First-principles data

amorphous InGaZnO4 of low density (5.24 g/cm³), O atom (bonded to 1 In, 1 Ga and 1 Zn; 3.89 Å from the defect) at interstitial H (charge +1; as a hydroxyl; nearest metals Zn at 2.5 Å, Zn at 2.6 Å, Zn at 2.6 Å, In at 2.7 Å and In at 3.2 Å) by LAK on r²SCAN geometries (remark: such values missed their lab check; a learned potential made the glass; includes a lasting rearrangement of the glass) → oxygen-17 quadrupolar coupling C_Q 5.18 MHz
polar Pca2₁ HfO₂ containing Er on 18.8% of cation sites together with compensating O-site vacancies on 4.69% of O sites, σ = 0, Hf₂₆Er₆O₆₁ SQS (one configuration), monodomain, direction 1 = longest axis, direction 3 = +P defined from the fluorite structure by r2SCAN (remark: not checked against measurements; the polar phase is strongly distorted) → d31 1.4 pm/V, d32 -0.7 pm/V, d15 4.4 pm/V, d24 9.6 pm/V
clean Ru(0001), reaction [C2H3O2]* + AlMe2(OiPr) → Me* + [C2H3O2]AlMe(OiPr)* (AlMe2(OiPr) = isopropoxodimethylaluminium) at a full inhibitor layer of acetic acid (bound by AcOH → C2H3O2* + ½ H2; 7.6 per nm²), cell footprint 1.57 nm², gas pressure set to 10 Pa by transition-state theory on r²SCAN+rVV10 (remark: not checked against measurements; the product can fall back, so it assumes a further step that takes 1 s; with estimated vibrations) → log10 of the net rate per site in s⁻¹ at 150 °C, ignoring competing reactions -9.8, log10 of the net rate per site in s⁻¹ at 250 °C, ignoring competing reactions -8.5, log10 of the net rate per site in s⁻¹ at 350 °C, ignoring competing reactions -8.6
ScCl₃·CH₃CH(CH₃)OH adduct preceding gas-phase protolysis to Sc(CH₃CH(CH₃)O)Cl₂ and HCl, multiplicity = 1 by ωB97M-V//ωB97X-D3(BJ) (remark: not checked against measurements) → enthalpy minus the summed enthalpies of the isolated reactants, all at 298 K -152.2 kJ/mol
amorphous In-Ga-Zn oxide (In:Ga:Zn = 5:1:3), Zn atom (bonded to 4 O; 3.24 Å from the defect) at an O vacancy (charge 0; the missing O was bonded to 1 Ga and 2 Zn; nearest metals Ga at 1.6 Å, Zn at 1.7 Å, Zn at 1.7 Å, Zn at 3.0 Å and Zn at 3.2 Å) by r2SCAN (remark: such values missed their lab check; a learned potential made the glass) → electric quadrupole interaction constant C_Q(⁶⁷Zn) 25.7 MHz, electric-field-gradient (EFG) asymmetry η 0.49
tetragonal LaSi₂ (space group I4₁/amd), Si-rich by 0.2 at.% by PBEsol + transition-state theory with r²SCAN vibrations (remark: the same calculation in r2SCAN missed its lab check on diffusion in compounds; leaves out a mechanism that could be faster; a lower path may exist) → Ea of the formula-unit net-transport diffusivity (not tracer) at 300 °C, ∥ c 3.50 eV, log10 of the mass-transport (not tracer) diffusion coefficient of whole formula units in cm²/s at 100 °C along the c axis -48.6, log10 of the mass-transport (not tracer) diffusion coefficient of whole formula units in cm²/s at 300 °C along the c axis -32.1, log10 of the mass-transport (not tracer) diffusion coefficient of whole formula units in cm²/s at 400 °C along the c axis -27.5
the reaction CH3C(CH2)C(CH3)CH3* → dmbd* + H* on Al-terminated RuAl(100), dmbd: 2,3-dimethylbutadiene by harmonic transition-state theory on r²SCAN+rVV10//rev-vdW-DF2 (remark: the same calculation in rev-vdW-DF2 missed its lab check on barriers) → log10(k1/s⁻¹), forward step, T = 200 °C 1.4, log10(k1/s⁻¹), forward step, T = 300 °C 3.4, log10(k1/s⁻¹), forward step, T = 400 °C 4.8, log10 of the backward rate constant in site⁻¹ s⁻¹ at 300 °C and unit coverages 4.0
amorphous Al₂O₃ MIM capacitor with Pt(111) electrodes, Al atom (bonded to 5 O at 1.73 to 2.00 Å; 4.1 Å into the amorphous Al2O3 from the electrode's outer plane) in a stack by PBEsol ΔSCF on r²SCAN geometries (remark: atoms' shifts narrowly missed their lab check; one small model of the interface; the oxide's binding energies are probably too high) → Al 2p binding energy relative to the Fermi level, calibrated to one measured line 73.30 eV
amorphous Ga-Zn oxide (Ga:Zn = 1:2), O atom (bonded to 4 Zn; 3.88 Å from the defect) at interstitial H (charge +1; as a hydroxyl; nearest metals Ga at 2.4 Å, Zn at 2.5 Å, Zn at 2.5 Å, Zn at 2.6 Å and Zn at 2.8 Å) by HSE06 on r²SCAN geometries (remark: such values missed their lab check; a learned potential made the glass; includes a lasting rearrangement of the glass) → oxygen-17 quadrupolar coupling C_Q -1.97 MHz
trivalent Si center back-bonded to two Si atoms and one O atom near the interface of Si(001)/SiO₂/HfO₂, 0.6 Å into the Si from interface 1, the upper (001) face of Si against SiO2, total charge 0, reaction: Si-H + NH3 → Si-NH2 + H2 by HSE06 (remark: one path at one site in one model; not checked against measurements) → initial-state energy relative to the isolated neutral passivated site and gas-phase NH₃ 0.62 eV, transition-state energy ETS referenced to the isolated neutral passivated dangling bond and NH₃(g) 2.05 eV, E_final − [E(isolated neutral passivated site) + E(NH₃, gas)] 0.61 eV
the aqueous cleavage of the Y-O bond of YF2(H2O)-OY(OH)2(H2O) (a cluster model of Y2O3) by F⁻, 3 further explicit waters, etchant at 1 mol/L, a path on which the metal first binds the new group by r²SCAN-D4/SMD//B3LYP-D4 (remark: this method missed its lab check; includes the metal's uptake of water; the metal may hold too few waters; forms with a further bridge, which can be much lower, were left out) → G(reactant complex) − G(separated reactants) at 25 °C -70.8 kJ/mol, ΔG of TS1 for Y-F bond formation at 25 °C with respect to the separate reactants -48.6 kJ/mol, G(first intermediate) − G(separated reactants) at 25 °C (intermediate with the bond intact and a new non-water group on the metal) -87.0 kJ/mol, Gibbs free energy of TS2 (2 H transfers) relative to the separated reactants at 25 °C -56.7 kJ/mol, Gibbs energy of the 2nd intermediate with respect to the infinitely separated reactants at 25 °C (bond retained, new group other than water coordinated to the metal) -52.2 kJ/mol, Gibbs energy ΔG of the Y–O bond-breaking transition state TS3 at 25 °C referenced to infinitely separated reactants -46.7 kJ/mol
diamond cubic Si (space group Fd-3m), Pt on Si's site next to interstitial C, charge +1, spin 1/2, about Cs symmetry, nucleus: Pt with 5 Si at 2.40 to 2.68 Å, part of the defect, 3.6 Å from the atom with the most spin by HSE06 → spin density integrated over the atom's Voronoi cell 0.004 electrons, net p-electron spin within the atom's projector augmented-wave sphere 0.001 electrons, d contribution to the site's PAW-sphere spin magnetisation -0.006 electrons
wurtzite BeO (space group P63mc), vacancy of O next to interstitial H, in its lowest form at each charge by DD-r²SCAN (remark: not checked against measurements) → minimum eigenvalue of the elastic dipole tensor P(q = -1), electron chemical potential at the VBM (positive for a defect that expands the host) 2.7 eV, intermediate principal value of the elastic dipole tensor (positive = expansive) for charge state -1, Fermi level at the VBM 5.1 eV, maximum principal elastic dipole, charge -1, EF − E_VBM = 0 (positive for expansion) 8.2 eV
the gas-phase dissociation HfCpH → HfCp + H by PBE0-D3(BJ)//ωB97X-D3(BJ) (remark: not checked against measurements; a ground state's spin is unsure; a structure keeps a stray imaginary mode) → ΔE_diss(0 K) 3.01 eV
polar orthorhombic (Pca21) HfO₂ with Al on 6.25% of the cation sites and Nb on 6.25% of the cation sites, stress-free, Hf₂₈Al₂Nb₂O₆₄ SQS supercell, one configuration by PBEsol (remark: not checked against measurements) → a-axis lattice parameter 5.230 Å, unit-cell edge b 4.980 Å, unit-cell dimension along the c axis 5.019 Å
amorphous In-Ga-Zn-O (In:Ga:Zn = 2:1:2), O atom (bonded to 1 In, 1 Ga and 2 Zn; to 1 In, 1 Ga and 1 Zn without the defect; 3.15 Å from the defect) at an O vacancy (charge 0; the missing O was bonded to 2 In, 1 Ga and 1 Zn; nearest metals Zn at 1.5 Å, In at 1.9 Å, Ga at 2.5 Å, In at 2.6 Å and Zn at 3.1 Å) by r2SCAN (remark: such values missed their lab check; a learned potential made the glass) → oxygen-17 quadrupolar coupling C_Q 3.34 MHz, electric-field-gradient (EFG) asymmetry η 0.88